We ran rev-vdW-DF2 on Ge4STe3 in Pm (+1% uniaxial strain along [001]) and found that its strain energy is 0.564 meV per atom and its σ_uniaxial (tensile > 0) is 0.743 GPa.

We ran PET-OMat-S (machine-learned potential) on rhombohedral La2LuAlO6 in R-3, No. 148 (under biaxial strain of -2.25% in the (0001) plane, other dimensions fixed) and found that its strain energy is 16.72 meV per atom and its average in-plane stress (tensile positive) is -9.733 GPa.

We ran PET-MAD-S 1.6 (machine-learned potential) on rhombohedral Hg5SSe4 in R3m, No. 160 (+1% [0001] uniaxial strain) and found that its strain energy is 0.470 meV per atom and its σ_uniaxial (tensile > 0) is 0.508 GPa.

When trigonal WNb2 in P-3m1, No. 164 (under biaxial strain of +1% in the (0001) plane, other dimensions fixed) is calculated with PET-OMAD-S (machine-learned potential), the strain energy is 4.168 meV per atom and the average in-plane stress (tensile positive) is 3.886 GPa.

When monoclinic WMoO6 in P21, No. 4 (applied [100]–[010] shear of +3.38%) is calculated with WC, the strain energy is 2.653 meV per atom and the stress in shear is 1.882 GPa.

We ran GGA-PBE on cubic double perovskite Ba2BiTaO6 (+2% strain along [001], no Poisson relaxation) and found that its strain energy is 4.311 meV per atom and its σ_uniaxial (tensile > 0) is 4.440 GPa.

When rhombohedral AgBiSe2 (+3% strain along [0001], no Poisson relaxation) is calculated with MACE-MPA-0 (machine-learned potential), the strain energy is 4.591 meV per atom and the σ_uniaxial (tensile > 0) is 1.896 GPa.

When trigonal Co3Pd in P-3m1, No. 164 (-3% [0001] uniaxial strain) is calculated with PET-OMat-S (machine-learned potential), the strain energy is 9.021 meV per atom and the σ_uniaxial (tensile > 0) is -8.129 GPa.

When WC-type MoN in P-6m2 (+2.4% biaxial strain in the (0001) plane) is calculated with PET-MAD-S 1.6 (machine-learned potential), the strain energy is 17.23 meV per atom and the average in-plane stress (tensile positive) is 11.15 GPa.

We ran MACE-MPA-0 (machine-learned potential) on monoclinic ScAlO3 in C2/m, No. 12 (-0.8% biaxial strain parallel to (001)) and found that its strain energy is 1.581 meV per atom and its average in-plane stress (tensile positive) is -2.760 GPa.

We ran GFN1-xTB (tight binding) on trigonal TiO2 in P3221, No. 154 (+1.6% strain along [1-100], no Poisson relaxation) and found that its strain energy is 1.075 meV per atom and its σ_uniaxial (tensile > 0) is 1.271 GPa.

When monoclinic Ta4Ru2N3 in C2/m, No. 12 (under biaxial strain of +1.5% in the (001) plane, other dimensions fixed) is calculated with MACE-MPA-0 (machine-learned potential), the strain energy is 8.889 meV per atom and the average in-plane stress (tensile positive) is 7.185 GPa.

We ran PET-OMat-S+D3(BJ) (machine-learned potential) on rhombohedral Al2AsSb in R3m, No. 160 (+1.6% biaxial strain parallel to (0001)) and found that its strain energy is 5.149 meV per atom and its average in-plane stress (tensile positive) is 1.991 GPa.

When Mo6CoAg in Pm-3 (+1.6% biaxial strain in the (001) plane) is calculated with SevenNet-l3i5 (machine-learned potential), the strain energy is 9.976 meV per atom and the average in-plane stress (tensile positive) is 6.264 GPa.

When monoclinic V2TaTiC4 in P2/c, No. 13 (under biaxial strain of +1.5% in the (100) plane, other dimensions fixed) is calculated with GGA-PBE (remark: doubtful), the strain energy is 9.495 meV per atom.

We ran SevenNet-l3i5 (machine-learned potential) on orthorhombic MnFe2Co8Ni in Cmm2, No. 35 (-3.6% biaxial strain parallel to (001)) and found that its strain energy is 12.42 meV per atom and its average in-plane stress (tensile positive) is -5.332 GPa.